First-principles data

v2-sregTM predicts that Cu₂ZnGaTe₄ [No. 42] has a DOS within ~0.4 eV of EF of 0.438 states/eV per atom.
r2SCAN predicts that ZrMn2Zn3 [P4/mmm] (-2% biaxial strain in the (001) plane) has a DOS within ~0.4 eV of EF of 0.489 states/eV per atom, a largest on-site spin moment of 3.882 μB, a strain-induced change in total energy of 3.462 meV atom⁻¹ and an average in-plane stress (tensile positive) of -1.681 GPa.
BEEF-vdW gives Ga₇N₂As₃Sb₂ [No. 160] (under an applied pressure of 0.5 GPa) a DOS within ~0.4 eV of EF of 0.146 states/eV per atom.
LDA predicts that GaFe [No. 221] has a DOS within ~0.4 eV of EF of 1.111 states/eV per atom, a spin polarisation in the vicinity of the Fermi level of -50.03 % and a largest on-site spin moment of 0.629 μB.
rVV10 predicts that Mo₂ReSnS₈ [No. 6] has a DOS within ~0.4 eV of EF of 0.314 states/eV per atom and an energy difference ΔE with respect to the Pmm2 arrangement having 57% dissimilar-atom pairs of -7.037 meV atom⁻¹.
LDA gives TaNiGe [Pnma] a DOS within ~0.4 eV of EF of 0.531 states/eV per atom.
optB88-vdW gives TiSiGe [P2/c] (-4.5% biaxial strain in the (010) plane) a DOS within ~0.4 eV of EF of 0.389 states/eV per atom.
vdW-DF-cx gives La₃Rh₄Sn₄ [No. 71] a DOS within ~0.4 eV of EF of 0.660 states/eV per atom.
LDA gives ordered Ni₃Al₀.₅Ga₀.₅Si₂ [No. 191] a DOS within ~0.4 eV of EF of 0.360 states/eV per atom.
PBEsol predicts that Ta₄RuCo₇ [No. 10] ((001) plane strained biaxially by +2.4%, remaining dimensions unchanged) has a DOS within ~0.4 eV of EF of 1.462 states/eV per atom, a spin polarisation in the vicinity of the Fermi level of -13.00 %, a largest on-site spin moment of 0.565 μB and an average in-plane stress (tensile positive) of 12.81 GPa.
PBEsol gives ZrNi2SiGe [I4mm] a DOS within ~0.4 eV of EF of 0.631 states/eV per atom.
SCAN gives W₃GaC₂ [No. 194] a DOS within ~0.4 eV of EF of 0.585 states/eV per atom.